First-principles data

Calculations on Cs2Pb(TeO3)2 (space group R-3m, no. 166) with r2SCAN shifted to the HSE06 gap yield an onset of direct absorption at 1 per μm of 4.21 eV, a computed onset above band gap of 0.32 eV, an onset of direct absorption at 10 per μm of 4.61 eV, a direct absorption at 589 nm of 0.00 per μm and an efficiency of an ideal solar cell 0.5 μm thick by direct absorption of 0.0 %.
Calculations on LiFe(SeO4)Cl (space group P21/m, no. 11) with r2SCAN+U shifted to the HSE06 gap yield an onset of direct absorption at 1 per μm of 3.60 eV, a computed onset above band gap of 0.26 eV, an onset of direct absorption at 10 per μm of 5.21 eV, a direct absorption at 589 nm of 0.00 per μm and an efficiency of an ideal solar cell 0.5 μm thick by direct absorption of 1.0 %.
With r2SCAN shifted to the HSE06 gap, we obtain for BaAl2(P2O7)2 (space group P-1) an onset of direct absorption at 1 per μm of 8.24 eV, a computed onset above band gap of 0.76 eV, an onset of direct absorption at 10 per μm of 9.10 eV, a direct absorption at 589 nm of 0.00 per μm and an efficiency of an ideal solar cell 0.5 μm thick by direct absorption of 0.0 %.
Calculations on K2SrCu2Cl6 (space group C2/m) with r2SCAN+rVV10 shifted to the HSE06 gap yield an onset of direct absorption at 1 per μm of 4.38 eV, a computed onset above band gap of 0.32 eV, an onset of direct absorption at 10 per μm of 4.99 eV, a direct absorption at 589 nm of 0.00 per μm and an efficiency of an ideal solar cell 0.5 μm thick by direct absorption of 0.0 %.
With r2SCAN shifted to the HSE06 gap, we obtain for RbPrBeF6 (space group P21/m, no. 11) (remark: 4f levels left out) an onset of direct absorption at 1 per μm of 9.72 eV, a computed onset above band gap of 0.18 eV, an onset of direct absorption at 10 per μm of 10.18 eV, a direct absorption at 589 nm of 0.00 per μm and an efficiency of an ideal solar cell 0.5 μm thick by direct absorption of 0.0 %.
Calculations on C12H16O5 (space group P-1, no. 2) with r2SCAN+rVV10 shifted to the HSE06 gap yield an onset of direct absorption at 1 per μm of 5.29 eV, a computed onset above band gap of 0.02 eV, an onset of direct absorption at 10 per μm of 5.32 eV, a direct absorption at 589 nm of 0.00 per μm and an efficiency of an ideal solar cell 0.5 μm thick by direct absorption of 0.0 %.
With r2SCAN+U shifted to the HSE06 gap, we obtain for CaMnO3 (space group Cmcm, no. 63) an onset of direct absorption at 1 per μm of 3.18 eV, a computed onset above band gap of 0.46 eV, an onset of direct absorption at 10 per μm of 3.25 eV, a direct absorption at 589 nm of 0.00 per μm and an efficiency of an ideal solar cell 0.5 μm thick by direct absorption of 2.7 %.
With r2SCAN+U shifted to the HSE06 gap, we obtain for Na2Li3CoO4 (space group Pnnm, no. 58) an onset of direct absorption at 1 per μm of 3.62 eV, a computed onset above band gap of 0.32 eV, an onset of direct absorption at 10 per μm of 3.85 eV, a direct absorption at 589 nm of 0.00 per μm and an efficiency of an ideal solar cell 0.5 μm thick by direct absorption of 1.1 %.
Calculations on RbAgTcF6 (space group P-31c, no. 163) with r2SCAN shifted to the HSE06 gap yield an onset of direct absorption at 1 per μm of 4.94 eV, a computed onset above band gap of 0.73 eV, an onset of direct absorption at 10 per μm of 5.29 eV, a direct absorption at 589 nm of 0.00 per μm and an efficiency of an ideal solar cell 0.5 μm thick by direct absorption of 0.0 %.
Calculations on RbAgTmCl5 (space group C2/c, no. 15) with r2SCAN+rVV10 shifted to the HSE06 gap (remark: 4f levels left out) yield an onset of direct absorption at 1 per μm of 5.22 eV, a computed onset above band gap of 0.30 eV, an onset of direct absorption at 10 per μm of 5.60 eV, a direct absorption at 589 nm of 0.00 per μm and an efficiency of an ideal solar cell 0.5 μm thick by direct absorption of 0.0 %.
With r2SCAN+rVV10 shifted to the HSE06 gap, we obtain for KNpGeBr6 (space group P-31c) an onset of direct absorption at 1 per μm of 4.62 eV, a computed onset above band gap of 0.86 eV, an onset of direct absorption at 10 per μm of 5.00 eV, a direct absorption at 589 nm of 0.00 per μm and an efficiency of an ideal solar cell 0.5 μm thick by direct absorption of 0.0 %.
With r2SCAN+rVV10 shifted to the HSE06 gap, we obtain for C8H18N2O4 (space group C2/m) an onset of direct absorption at 1 per μm of 7.18 eV, a computed onset above band gap of 0.44 eV, an onset of direct absorption at 10 per μm of 7.68 eV, a direct absorption at 589 nm of 0.00 per μm and an efficiency of an ideal solar cell 0.5 μm thick by direct absorption of 0.0 %.
With r2SCAN shifted to the HSE06 gap, we obtain for orthorhombic Ba2SiO4 (space group Pnma) an onset of direct absorption at 1 per μm of 6.69 eV, a computed onset above band gap of 0.27 eV, an onset of direct absorption at 10 per μm of 7.01 eV, a direct absorption at 589 nm of 0.00 per μm and an efficiency of an ideal solar cell 0.5 μm thick by direct absorption of 0.0 %.
With r2SCAN+rVV10 shifted to the HSE06 gap, we obtain for InBr3 (space group C2/m, no. 12) an onset of direct absorption at 1 per μm of 3.86 eV, a computed onset above band gap of 0.18 eV, an onset of direct absorption at 10 per μm of 4.27 eV, a direct absorption at 589 nm of 0.00 per μm and an efficiency of an ideal solar cell 0.5 μm thick by direct absorption of 0.2 %.
With r2SCAN shifted to the HSE06 gap, we obtain for Cs2CeCd3F12 (space group R-3m, no. 166) an onset of direct absorption at 1 per μm of 4.14 eV, a computed onset above band gap of 1.17 eV, an onset of direct absorption at 10 per μm of 5.34 eV, a direct absorption at 589 nm of 0.00 per μm and an efficiency of an ideal solar cell 0.5 μm thick by direct absorption of 0.2 %.
With r2SCAN shifted to the HSE06 gap, we obtain for K5GaO4 (space group Pmmn, no. 59) an onset of direct absorption at 1 per μm of 3.78 eV, a computed onset above band gap of 0.33 eV, an onset of direct absorption at 10 per μm of 4.28 eV, a direct absorption at 589 nm of 0.00 per μm and an efficiency of an ideal solar cell 0.5 μm thick by direct absorption of 0.3 %.